Calculated properties

Formula; Space group; Case; Theory; Remark; Result
zinc-blende Ge0.5Si0.5; -; Ta_Ge; HSE06; "spin-orbit coupling matters here, and is left out; less sure for a partly filled d or f shell; a charge may not be stable"; "transition level above valence band (+1/0) 0.05 eV; transition level below conduction band (+1/0) 1.04 eV"
diamond (C); -; Ir_C, in its lowest form at each charge; DD-r²SCAN; -; "transition level above valence band (+1/0) 3.28 eV; pressure coefficient of the transition level's height above the valence band (+1/0) 4 meV/GPa; pressure coefficient of the transition level's depth below the conduction band (+1/0) 2 meV/GPa"
free-standing 1T-SnSe2 monolayer with Ge at the Sn site; -; -; HSE06; such values missed their lab check; "transition level above valence band (+2/0) 0.17 eV; transition level below conduction band (+2/0) 1.35 eV; transition level relative to the vacuum level (+2/0) -6.40 eV"
α-Si3N4; P31c, #159; Ti_i; DD-RSH-CAM; "a lower state may be missing; less sure for a partly filled d or f shell; this method missed its lab check"; "transition level above valence band (+3/+2) 0.92 eV; transition level below conduction band (+3/+2) 6.33 eV; transition level above valence band (+2/+1) 4.61 eV; transition level below conduction band (+2/+1) 2.64 eV; transition level above valence band (+1/0) 5.63 eV; transition level below conduction band (+1/0) 1.62 eV"
wurtzite GaN; P63mc; Sn on Ga's site next to a vacancy of Ga, net spin 1 μB at charge -1 and 0 μB at charge -2; DD-r²SCAN; -; "transition level above valence band (-1/-2) 2.21 eV; transition level below conduction band (-1/-2) 1.48 eV"
hexagonal La2O3; -; W_i; r²SCAN with HSE06 band edges; "a lower state may be missing; spin-orbit coupling matters here, and is left out; less sure for a partly filled d or f shell; r2SCAN misplaces the host's 4f levels; an unsure finite-size correction; the host's gap may be too narrow"; "transition level above valence band (+6/+4) 2.32 eV; transition level below conduction band (+6/+4) 2.97 eV; transition level above valence band (+4/+2) 2.90 eV; transition level below conduction band (+4/+2) 2.38 eV"
ZnInGaO4; R3m; Ce on Zn's site; HSE06; "less sure for a partly filled d or f shell; the host's gap may be too narrow; not checked against measurements"; "transition level above valence band (+2/+1) 2.21 eV; transition level below conduction band (+2/+1) 0.83 eV"
MgO; -; N_i; r²SCAN with HSE06 band edges; "a lower state may be missing; the guest may have taken a host atom's site; a charge may not be stable; an unsure finite-size correction; the host's gap may be too narrow"; "transition level above valence band (-1/-3) 6.43 eV; transition level below conduction band (-1/-3) 0.10 eV"
tetragonal ordered Ge0.25Si0.75; P-4m2, #115; P_Si, an ordered alloy, on the 1c site with 4 Si neighbours at a mean 2.36 Å; HSE06 + a hydrogenic model with r²SCAN's band mass; this method missed its lab check; "transition level above valence band (+1/0) 0.90 eV; transition level below conduction band (+1/0) 0.03 eV"
Mo-substitutional Co in freestanding ML 2H-MoS2; -; -; rev-vdW-DF2; such values missed their lab check; "transition level above valence band (+2/+1) -0.52 eV; transition level below conduction band (+2/+1) 2.25 eV; transition level relative to the vacuum level (+2/+1) -6.68 eV; transition level above valence band (+1/0) 0.33 eV; transition level below conduction band (+1/0) 1.40 eV; transition level relative to the vacuum level (+1/0) -5.83 eV"
O at an interstitial site in amorphous In-Ga-Zn oxide (In:Ga:Zn = 3:1:1 at. ratio); -; at a site where it rests at charge 0 as a peroxide ion, with O bonded to In at 2.16 Å, In at 2.26 Å, In at 2.42 Å, and O bonded to In at 2.23 Å, In at 2.30 Å, In at 2.35 Å; HSE06; "a learned potential made the glass; not checked against measurements, and a related check on crystals missed; one site in one model"; transition level above valence band (0/-2) 1.88 eV
bixbyite In2O3; Ia-3, #206; Ta_In, on the 24d site with 6 O neighbours at a mean 2.19 Å; HSE06 + a hydrogenic model with r²SCAN's band mass; "spin-orbit coupling matters here, and is left out; less sure for a partly filled d or f shell; the host's gap may be too narrow"; "transition level above valence band (+2/+1) 2.51 eV; transition level below conduction band (+2/+1) 0.10 eV; transition level above valence band (+1/0) 2.58 eV; transition level below conduction band (+1/0) 0.03 eV"
AlN; -; V_Al, net spin 3 μB at charge 0 and 2 μB at charge -1; HSE06; -; "transition level above valence band (0/-1) 2.00 eV; transition level below conduction band (0/-1) 3.59 eV"
sapphire (Al2O3); -; Cr_Al; HSE06; "less sure for a partly filled d or f shell; the host's gap may be too narrow; this method missed its lab check"; "transition level above valence band (+1/0) 1.49 eV; transition level below conduction band (+1/0) 6.62 eV; transition level above valence band (0/-1) 5.92 eV; transition level below conduction band (0/-1) 2.19 eV; transition level above valence band (-1/-2) 7.78 eV; transition level below conduction band (-1/-2) 0.33 eV"
monoclinic ZrO2; -; Cd_Zr; DD-RSH-CAM; -; "transition level above valence band (0/-2) 1.95 eV; transition level below conduction band (0/-2) 4.34 eV"
F adsorbed on a freestanding phosphorene monolayer; -; -; r²SCAN+rVV10 + SOC; such values missed their lab check; "transition level above valence band (+1/0) 0.18 eV; transition level below conduction band (+1/0) 0.85 eV; transition level relative to the vacuum level (+1/0) -5.01 eV; transition level above valence band (0/-1) 0.95 eV; transition level below conduction band (0/-1) 0.08 eV; transition level relative to the vacuum level (0/-1) -4.25 eV"
InP; -; H_P; HSE06; -; "transition level above valence band (+2/0) 0.70 eV; transition level below conduction band (+2/0) 0.71 eV"
Mo-substitutional Al in freestanding ML 2H-MoTe2; -; -; HSE06; such values missed their lab check; "transition level above valence band (0/-1) 0.87 eV; transition level below conduction band (0/-1) 0.70 eV; transition level relative to the vacuum level (0/-1) -4.35 eV; transition level above valence band (-1/-2) 1.40 eV; transition level below conduction band (-1/-2) 0.17 eV; transition level relative to the vacuum level (-1/-2) -3.81 eV"
alpha-AlF3; R-3c, #167; O_i; DD-RSH-CAM; "a lower state may be missing; the host's gap may be too wide; this method missed its lab check"; "transition level above valence band (+1/0) 5.25 eV; transition level below conduction band (+1/0) 10.26 eV; transition level above valence band (0/-1) 9.53 eV; transition level below conduction band (0/-1) 5.99 eV"
Cr on Zr's site in free-standing monolayer 1T-ZrSe2; -; -; HSE06; "a shallow level, mostly set by the cell's size; depends on the cell's size; such values missed their lab check"; "transition level above valence band (0/-1) 0.19 eV; transition level below conduction band (0/-1) 1.01 eV; transition level relative to the vacuum level (0/-1) -5.99 eV"
monoclinic HfO2; P2_1/c, #14; Te_O, on the O site with 4 Hf neighbours at a mean 2.20 Å, net spin 0 μB at charge +6 and 1 μB at charge +5; HSE06; "it has rearranged away from the named sites; one charge is never the lowest (negative U); an unsure charge correction"; "transition level above valence band (+6/+5) 1.18 eV; transition level below conduction band (+6/+5) 4.54 eV"
ZnTe; -; H_Te; HSE06; "spin-orbit coupling matters here, and is left out; this method missed its lab check"; "transition level above valence band (+1/-1) 1.43 eV; transition level below conduction band (+1/-1) 0.90 eV; transition level above valence band (-1/-2) 1.96 eV; transition level below conduction band (-1/-2) 0.37 eV"
C interstitial inside the layer of free-standing monolayer 1T-HfS2; -; -; dielectric-dependent range-separated hybrid r²SCAN; "the same atoms are lower as another defect; one charge is never the lowest in HSE06 (negative U); such values missed their lab check"; "transition level above valence band (+2/+1) 1.17 eV; transition level below conduction band (+2/+1) 1.89 eV; transition level relative to the vacuum level (+2/+1) -6.33 eV; transition level above valence band (+1/0) 1.16 eV; transition level below conduction band (+1/0) 1.89 eV; transition level relative to the vacuum level (+1/0) -6.33 eV"
interstitial Fe in amorphous SiO2; -; mean over cells' lowest sites; HSE06 on r²SCAN geometries; "not checked against measurements; a learned potential made the glass; inside a band"; transition level above valence band (+3/+2) -0.59 eV